First-principles data

LAK on r2SCAN geometries run on amorphous multicomponent oxide with In, Ga and Zn cations in a mole ratio of 4:2:3, O atom (bonded to 2 In and 1 Ga; 3.14 Å from the defect) at an O vacancy with one H 3.7 Å away (charge -1; as H on metal; the missing O was bonded to 1 In, 1 Ga and 2 Zn; the metals nearest to the vacant site are Zn at 1.6 Å, In at 2.0 Å, In at 2.2 Å, Zn at 2.3 Å and Ga at 3.0 Å) (remark: such values missed their lab check; a learned potential made the glass; it may ionize in a larger cell; metals trap two of the electrons, and in HSE06 such forms are almost never as stable as charge +1) finished: nuclear quadrupole coupling constant C_Q of ¹⁷O = 5.37 MHz
TASK run on interstitial O near the interface of amorphous SiO2 on monolayer MoS2, 7.8 Å into the amorphous SiO2 from interface 2, bonded to 1 O + 1 Si at charge 0, bonded to 2 Si at charge -2 (remark: one site in one model; shallow levels aren't counted) finished: stable defect charge at EF = EV of 1L-MoS2 = 0.00 e, q_stable (EF = E_CBM of monolayer MoS2) = -2 e
DD-PBE0 on HSE06 geometries run on 4H-SiC, Ge substitutional on Si next to an O substitutional on C, 4H polytype, charge +1, spin 1/2, on the hexagonal site of C and the quasi-cubic site of Si, about Cs symmetry, nucleus: Si with 4 C at 1.86 to 1.89 Å, 2.96 Å from the atom with the most spin (remark: the isotropic part lacks core polarization) finished: A_iso(²⁹Si) = -16.4 MHz, b(²⁹Si) (A∥ = a + 2b) = -1.66 MHz
rev-vdW-DF2 run on reaction W((CH3)3CN)2(N(CH3)2)2(g) + 2 SiCl4(g) + 5 H2(g) → WSi2(s) + 2 CH3C(CH2)CH3(g) + 2 CH3NCH2(g) + 8 HCl(g) + 2 NH3(g) (remark: this method missed its lab check, putting depositions too far uphill) finished: ΔE_elec of reaction = 7.65 eV, Gibbs reaction energy at 200 °C, all gases at 1 bar each = 2.77 eV, Gibbs reaction energy at 300 °C, all gases at 1 bar each = 1.79 eV, Gibbs reaction energy at 400 °C, all gases at 1 bar each = 0.81 eV